Calculated properties

Formula & Space group & System & Theory & Remark & Result \\
\hline
Ti2SeS & Imm2 & +0.75% biaxial strain in the (100) plane & DFT-PBEsol & doubtful & electronic DOS in a window of about ±0.2 eV centered on the Fermi energy 0.211 states/eV per atom \\
MoNbS$_{3}$ & #11 & - & DFT-PBE & - & electronic DOS in a window of about ±0.2 eV centered on the Fermi energy 0.361 states/eV per atom \\
PdNi3In2 & P-6m2 & -1.5% biaxial strain in the (0001) plane, other dimensions held & DFT-PBE & - & electronic DOS in a window of about ±0.2 eV centered on the Fermi energy 0.806 states/eV per atom \\
CrN$_{2}$Na & #122 & +1.6% equibiaxial strain in (001), other strain components zero & DFT-PBE & - & electronic DOS in a window of about ±0.2 eV centered on the Fermi energy 0.384 states/eV per atom; spin polarisation of the electronic states near the Fermi level 52.52 %; largest local magnetic moment (spin contribution) 1.059 μB; energy relative to the unstrained structure 3.009 meV atom⁻¹; half-trace of the in-plane stress tensor (compression negative) 2.344 GPa \\
Ta2WS6 & Cm & -2% biaxial strain in the (001) plane & PBE+D3(BJ) & - & electronic DOS in a window of about ±0.2 eV centered on the Fermi energy 0.542 states/eV per atom; energy relative to the unstrained structure 13.05 meV atom⁻¹; half-trace of the in-plane stress tensor (compression negative) -5.798 GPa \\
Ba2FeTaO6 & P4/mmm & - & DFT-r2SCAN & not the ground state & electronic DOS in a window of about ±0.2 eV centered on the Fermi energy 0.132 states/eV per atom; spin polarisation of the electronic states near the Fermi level -65.92 %; largest local magnetic moment (spin contribution) 3.988 μB \\
HfN (hafnium mononitride) & #194 & starting prototype: NiAs & DFT-PBE & - & electronic DOS in a window of about ±0.2 eV centered on the Fermi energy 0.358 states/eV per atom \\
PbLi$_{2}$NAs & P4/mmm & (001)-plane biaxial strain: +0.5% & optB88-vdW & - & electronic DOS in a window of about ±0.2 eV centered on the Fermi energy 0.658 states/eV per atom; energy relative to the unstrained structure 0.373 meV atom⁻¹; half-trace of the in-plane stress tensor (compression negative) 0.707 GPa \\
HfPt$_{3}$Si$_{4}$ & #6 & +2.4% [100] uniaxial strain & DFT-PBEsol & - & electronic DOS in a window of about ±0.2 eV centered on the Fermi energy 0.490 states/eV per atom \\
Ga & Cmce & +1.2% biaxial strain in the (100) plane & PBE+rVV10L & - & electronic DOS in a window of about ±0.2 eV centered on the Fermi energy 0.216 states/eV per atom; energy relative to the unstrained structure 1.259 meV atom⁻¹; half-trace of the in-plane stress tensor (compression negative) 0.805 GPa \\
Al$_{4}$Co & #87 & - & DFT-r2SCAN & - & electronic DOS in a window of about ±0.2 eV centered on the Fermi energy 0.427 states/eV per atom \\
alpha-scandium & - & - & WC & - & electronic DOS in a window of about ±0.2 eV centered on the Fermi energy 1.948 states/eV per atom; mean carrier speed at the Fermi energy 2.350 10⁵ m/s \\
Al$_{2}$CsGe$_{2}$La & #25 & - & DFT-r2SCAN & - & electronic DOS in a window of about ±0.2 eV centered on the Fermi energy 0.497 states/eV per atom \\
orthorhombic palladium monogermanide & - & -1.5% [001] uniaxial strain & r²SCAN+rVV10 & doubtful: the k-mesh, or the interpolation on it, may be too coarse & electronic DOS in a window of about ±0.2 eV centered on the Fermi energy 0.229 states/eV per atom \\
B2 RhAl & Pm-3m & at 7.5 GPa & DFT-r2SCAN & - & electronic DOS in a window of about ±0.2 eV centered on the Fermi energy 0.218 states/eV per atom; mean carrier speed at the Fermi energy 6.422 10⁵ m/s; Drude ħω_p (rms average over x, y and z) 5.038 eV; orientation-averaged ρλ product 17.35 10⁻¹⁶ Ω m² \\
Cu2In & Amm2 & on the lattice of Ag2In & PBE+D3(BJ) & - & electronic DOS in a window of about ±0.2 eV centered on the Fermi energy 0.381 states/eV per atom \\